{"formula": "Li4NiN2", "sg": "Immm", "xc": "DFT-r2SCAN", "rigidity modulus [GPa]": 28, "E-modulus [GPa]": 71}
{"formula": "Cs₂Hg₂MnS₄", "sg": "I-4, No. 82", "xc": "DFT-PBE", "E_form [eV per atom]": -0.64}
{"formula": "U₃O₇", "sg": "Immm, No. 71", "xc": "DFT-r2SCAN", "crystallographic density D_x [g/cm³]": 11.66, "ΔE vs. competing phases [meV atom⁻¹]": 174, "cohesive energy [eV per atom]": 7.02, "total DOS at the Fermi energy [per eV per atom]": 0.37, "lab value": "U3O7 (γ): density = 11.36 g/cm³"}
{"formula": "Ba", "sg": "Im-3m", "xc": "DFT-r2SCAN", "calculated band gap E_g [eV]": 0.00, "lab value": "band gap = 0 eV (bcc, a metal, no gap)"}
{"formula": "Mg9Cr2Sb2Se7", "sg": "I4/mmm", "xc": "r²SCAN+rVV10", "total magnetic moment per atom [μB per atom]": 0.00}
{"formula": "CaLa₂TiO₆", "sg": "P2₁/c, No. 14", "xc": "DFT-r2SCAN", "average volume per atom [A^3/atom]": 13.6}
{"formula": "CaTa2O6", "sg": "P-31m", "xc": "DFT-PBE", "E_form [eV per atom]": -2.99}
{"formula": "NaBePO₄", "sg": "Cm, No. 8", "xc": "DFT-HSE06", "calculated E_g^dir [eV]": 6.87, "crystallographic density D_x [g/cm³]": 2.61, "ΔE vs. competing phases [meV atom⁻¹]": 23, "lab value": "NaBePO4 (beryllonite, P21/c): density = 2.802 g/cm³ (calculated from X-ray cell)"}
{"formula": "TlBa₂PaO₆", "sg": "P2₁/c, No. 14", "xc": "DFT-HSE06", "calculated E_g^dir [eV]": 4.14}
{"formula": "FeP2O7", "sg": "P21", "xc": "DFT-r2SCAN", "crystallographic density D_x [g/cm³]": 3.11, "cohesive energy [eV per atom]": 5.13}
{"formula": "LiGaH₄", "sg": "Cc, No. 9", "xc": "DFT-r2SCAN", "E_form [eV per atom]": -0.14}
{"formula": "Y₂Mg₂N₃Cl", "sg": "R-3m, No. 166", "xc": "DFT-r2SCAN", "total magnetic moment per atom [μB per atom]": 0.00}